Calculations on RuY3Ba [P63/mmc] with DFT-PBEsol yield an elastic stiffness c33 of 70.41 GPa, an elastic stiffness c44 of 20.45 GPa, a Poisson's ratio ν_H in the Hill approximation of 0.217, a longitudinal sound speed in the polycrystalline material of 3.374 km/s, a transverse acoustic velocity v_T in polycrystalline form of 2.029 km/s and a Debye temperature (elastic) of 211.0 K.
With DFT-PBEsol, we obtain for Ru2SrSiP [I4mm] an elastic stiffness c33 of 94.25 GPa, an elastic stiffness c44 of 75.41 GPa, a Poisson's ratio ν_H in the Hill approximation of 0.184, a longitudinal sound speed in the polycrystalline material of 5.415 km/s, a transverse acoustic velocity v_T in polycrystalline form of 3.368 km/s and a Debye temperature (elastic) of 427.4 K.
With DFT-PBEsol, we obtain for Y3RuGa3Ge2 [P-62m] an elastic stiffness c33 of 183.7 GPa, an elastic stiffness c44 of 85.46 GPa, a Poisson's ratio ν_H in the Hill approximation of 0.240, a longitudinal sound speed in the polycrystalline material of 5.108 km/s, a transverse acoustic velocity v_T in polycrystalline form of 2.988 km/s and a Debye temperature (elastic) of 368.5 K.